Formula & Symmetry & System & Functional & Remark & Result & expt. \\
\hline
YPt2B2C & I4/mmm & N substituting for C, 11.1% N & MS0 & - & density of electronic states g(E) within roughly 0.4 eV on either side of the Fermi level 0.277 states/eV per atom & - \\
β-Co2P2O7 & - & - & PBEsol+SOC & - & density of electronic states g(E) within roughly 0.4 eV on either side of the Fermi level 0.614 states/eV per atom; largest local magnetic moment (spin contribution) 2.619 Bohr magnetons; largest magnitude of the atomic orbital moment μL 0.258 Bohr magnetons & - \\
ScZr2Al & P4/mmm & Hf substituting for Zr, 12.5% Hf & optPBE-vdW & - & density of electronic states g(E) within roughly 0.4 eV on either side of the Fermi level 0.984 states/eV per atom & - \\
intermetallic LaRhGa5 & No. 123 & neutral La self-interstitial, 28-site supercell & r2SCAN+SOC & - & density of electronic states g(E) within roughly 0.4 eV on either side of the Fermi level 0.404 states/eV per atom & - \\
intermetallic AgCu7 & No. 69 & Zn-for-Ag substitution, 1 of 4 replaced & LDA & - & density of electronic states g(E) within roughly 0.4 eV on either side of the Fermi level 0.289 states/eV per atom & - \\
palladium nickel selenide PdNi2Se2 & No. 12 & - & GGA-PBEsol & - & density of electronic states g(E) within roughly 0.4 eV on either side of the Fermi level 0.749 states/eV per atom & - \\
intermetallic W2Mo2Ir3Pt & No. 25 & neutral Pt-on-Mo antisite defect, 32-site supercell & GGA-PBEsol & - & density of electronic states g(E) within roughly 0.4 eV on either side of the Fermi level 0.584 states/eV per atom & - \\
Ta3NbC2N2 & P3m1 & neutral C-on-N antisite (next to 4 Ta), 32-atom cell & AM05 & - & density of electronic states g(E) within roughly 0.4 eV on either side of the Fermi level 0.578 states/eV per atom & - \\
hafnium molybdenum carbide Hf3MoC4 & No. 2 & N-for-C substitution (next to 5 Hf and 1 Mo), 1 of 16 replaced & r2SCAN+SOC & - & density of electronic states g(E) within roughly 0.4 eV on either side of the Fermi level 0.310 states/eV per atom & - \\
Mg14NbGa & P-6m2 & - & AM05 & - & density of electronic states g(E) within roughly 0.4 eV on either side of the Fermi level 0.471 states/eV per atom & - \\
manganese gallium germanide MnGaGe & No. 129 & - & HSE12 & - & density of electronic states g(E) within roughly 0.4 eV on either side of the Fermi level 0.221 states/eV per atom; spin polarization P close to the Fermi level 1.62 %; largest local magnetic moment (spin contribution) 4.119 Bohr magnetons & ordered moment 1.66 μB (Cu2Sb type, for Mn, M(I) site) \\
Sn2SiGe & No. 186 & - & SCAN & - & density of electronic states g(E) within roughly 0.4 eV on either side of the Fermi level 0.037 states/eV per atom & - \\
intermetallic NbMoCr4 & No. 216 & - & GGA-PBEsol & - & density of electronic states g(E) within roughly 0.4 eV on either side of the Fermi level 1.287 states/eV per atom & - \\
palladium nickel germanide Pd3Ni5Ge4 & No. 6 & Cu-for-Pd substitution (site 1 of 3), 1 of 6 replaced & r²SCAN & - & density of electronic states g(E) within roughly 0.4 eV on either side of the Fermi level 0.468 states/eV per atom & - \\
ZrNi3Zn2 & P-3m1 & In substituting for Zn (next to 8 Ni), 25% In & r²SCAN & - & density of electronic states g(E) within roughly 0.4 eV on either side of the Fermi level 0.604 states/eV per atom & - \\
niobium telluride Nb2Te & No. 12 & - & HSE & - & density of electronic states g(E) within roughly 0.4 eV on either side of the Fermi level 0.471 states/eV per atom & - \\
tungsten arsenide WAs2 & No. 12 & - & optB86b-vdW & - & density of electronic states g(E) within roughly 0.4 eV on either side of the Fermi level 0.407 states/eV per atom & - \\
FeRh4PtGa2 & P4/mmm & - & GGA-PBEsol & - & density of electronic states g(E) within roughly 0.4 eV on either side of the Fermi level 0.837 states/eV per atom; spin polarization P close to the Fermi level 11.38 %; largest local magnetic moment (spin contribution) 3.013 Bohr magnetons & - \\
hafnium titanium carbide HfTi2C & No. 65 & neutral O at an interstitial site, 36-site supercell & r²SCAN & - & density of electronic states g(E) within roughly 0.4 eV on either side of the Fermi level 0.693 states/eV per atom & - \\
intermetallic Ru2Al3 & No. 139 & Mn-for-Al substitution (next to 6 Al and 8 Ru), 1 of 15 replaced & PBEsol+SOC & - & density of electronic states g(E) within roughly 0.4 eV on either side of the Fermi level 0.352 states/eV per atom; total spin magnetic moment of the cell 2.721 Bohr magnetons; largest local magnetic moment (spin contribution) 2.841 Bohr magnetons; largest magnitude of the atomic orbital moment μL 0.009 Bohr magnetons & - \\
TaSe3 & P21/m & - & rev-vdW-DF2 & - & density of electronic states g(E) within roughly 0.4 eV on either side of the Fermi level 0.190 states/eV per atom & - \\
intermetallic Ta3Sn & No. 223 & Co-for-Sn substitution, doped with 6.25% cobalt & GGA-PBEsol & - & density of electronic states g(E) within roughly 0.4 eV on either side of the Fermi level 0.979 states/eV per atom & - \\
Ti5Sn3O & P63/mcm & neutral O interstitial, 36-atom cell & r²SCAN & - & density of electronic states g(E) within roughly 0.4 eV on either side of the Fermi level 0.614 states/eV per atom & - \\
intermetallic ZrPd6Zn & No. 123 & neutral vacancy on the Zn sublattice, 32-site supercell & optB88-vdW & - & density of electronic states g(E) within roughly 0.4 eV on either side of the Fermi level 0.697 states/eV per atom & - \\
Hf4SnC2Bi & P-6m2 & - & HSE & doubtful & density of electronic states g(E) within roughly 0.4 eV on either side of the Fermi level 0.323 states/eV per atom & - \\
intermetallic Zr2PdAu & No. 123 & Hg-for-Au substitution, 1 of 8 replaced & HSE & - & density of electronic states g(E) within roughly 0.4 eV on either side of the Fermi level 0.831 states/eV per atom & - \\
palladium gold tin antimonide Pd2AuSnSb & No. 156 & neutral vacancy on the Sb sublattice, 30-site supercell & r2SCAN+SOC & - & density of electronic states g(E) within roughly 0.4 eV on either side of the Fermi level 0.355 states/eV per atom & - \\
Sr2AuZn4Sn3 & C222 & Co substituting for Zn (site 2 of 3), 1 in 12 & r2SCAN+rVV10 & - & density of electronic states g(E) within roughly 0.4 eV on either side of the Fermi level 0.327 states/eV per atom; spin polarization P close to the Fermi level -4.14 %; total spin magnetic moment of the cell 1.935 Bohr magnetons; largest local magnetic moment (spin contribution) 1.774 Bohr magnetons & - \\
platinum germanide Pt2Ge & No. 139 & neutral vacancy on the Pt sublattice, 24-site supercell & r²SCAN & - & density of electronic states g(E) within roughly 0.4 eV on either side of the Fermi level 0.299 states/eV per atom & - \\
intermetallic TaIr2 & No. 62 & - & GGA-PBEsol & - & density of electronic states g(E) within roughly 0.4 eV on either side of the Fermi level 0.558 states/eV per atom & - \\
zirconium lead arsenide Zr5Pb3As & No. 193 & neutral Pb-on-Zr antisite defect (7-fold site), 36-site supercell & r²SCAN & - & density of electronic states g(E) within roughly 0.4 eV on either side of the Fermi level 0.503 states/eV per atom & - \\
tin germanide SnGe13 & No. 44 & - & vdW-DF3-opt2 & - & density of electronic states g(E) within roughly 0.4 eV on either side of the Fermi level 0.053 states/eV per atom & - \\